r²SCAN on HSE06 geometries gives the (Hf_Si + Hf_Si) complex in quartz (SiO2) (space group P3_221) (charge -1, spin 1/2, about C1 symmetry, nucleus: O with 1 Si at 1.59 Å and 1 Hf at 1.96 Å, 4.62 Å from the atom with the most spin) (remark: in a test radical the isotropic part was over 25% off the all-electron value) a ¹⁷O isotropic hyperfine coupling constant of -25.0 MHz and a ¹⁷O dipolar hyperfine coupling T (A∥ = a_iso + 2T) of -3.45 MHz.

r2SCAN meta-GGA predicts that an O vacancy decorated with 2 H near the interface of Al2O3 on an As-terminated In0.5Ga0.5As(001) substrate (interface 1 (upper In0.5Ga0.5As(001), As-terminated, against Al2O3) + 1.0 Å into a-Al2O3) (remark: one site in one model; one charge is only metastable; the glass itself may hold the carrier; includes a wider rearrangement of the stack; the same calculation in HSE06 missed its lab check) has an E(0/-1) − E_V, with E_V of In0.5Ga0.5As of 0.99 eV and an E(0/-2) − E_V, with E_V of In0.5Ga0.5As of 0.53 eV.

r2SCAN meta-GGA gives an O atom (bonded to 3 In; 2.58 Å from the defect) at an O vacancy holding one H (charge +1; as H on metal; the missing O was bonded to 4 In; nearest metals In at 2.3 Å, In at 2.4 Å, In at 2.5 Å, In at 2.5 Å and In at 3.0 Å) in amorphous-phase In2O3 (remark: such values missed their lab check; a learned potential made the glass) a ¹⁷O C_Q of 4.63 MHz and an asymmetry parameter η of the electric field gradient tensor of 0.53.

r2SCAN meta-GGA gives Fe segregant at the Ti-terminated Ru(0001)/TiN(111) coincidence interface (most stable site, solute coverage 1 atom per 1.01 nm², 16:13 coincidence cell, 13.9° rotation, TiN strained 0.3% and 0.3%) (remark: an idealized interface, with no sites tried inside the TiN) a d_min(Fe-Ti) at the Fe solute of 2.44 angstrom, a d_min(Fe-Ru) at the Fe solute of 2.52 angstrom, a Q_Bader(Fe solute) of 0.18 e, an atomic magnetic moment of the Fe solute, Hirshfeld partitioning of 2.61 μ_B and a site volume of the Fe solute from Voronoi tessellation of 13.8 Å³.

ωB97M-V//ωB97X-D3(BJ) predicts that the gas-phase dissociative electron attachment e⁻ + YEt2(OH) → YEt(OH) + C2H5⁻ (remark: not checked against measurements) has a thermodynamic threshold (T = 0 K) of 3.01 eV.

HSE06 ΔSCF predicts that an Al atom (bonded to 5 O at 1.79 to 1.90 Å; 2.3 Å from the defect's centre; 0.8 Å into the amorphous Al2O3 from the interface) at an O vacancy (charge -1; spin moment 1 μB; at the interface) in a stack of o-Hf0.5Zr0.5O2(100) on a-Al2O3 (remark: atoms' shifts narrowly missed their lab check; one small model of the interface; the alloy is an ordered stand-in; the mean of any spin-split line; the frozen core made Al's shifts 12% off in test molecules) has an Al 2p BE shift vs. the same atom without the defect of -0.28 eV.

r²SCAN ΔSCF on r²SCAN+rVV10 geometries gives a Ga atom (bonded to 3 Cl, and to Co of the surface) of intact adsorbed GaCl3 on clean CoSi2(111) with the surface stacking sequence Si/Co/Si (surface coverage 0.91 nm⁻²) (remark: its lab check passed, but had no case like this; partly dissociated, with a bond stretched by over 18%; its calibration, in a metal, may not carry over; at best metastable, as a reacted form is lower) a Ga 2p3/2 core-level binding energy relative to E_F (calibrated against one experimental peak) of 1117.47 eV.

PBEsol ΔSCF on r²SCAN+rVV10 geometries predicts that an N atom (bonded to 2 H and N) of intact adsorbed N2H4 on clean (110)-oriented In0.5Ga0.5As surface (surface coverage 0.69 nm⁻²) (remark: not checked against measurements; the alloy is an ordered stand-in) has a N 1s core-electron binding energy shift (ΔCEBE) relative to N bound to 2 H and N in an isolated N2H4 molecule of -1.38 eV.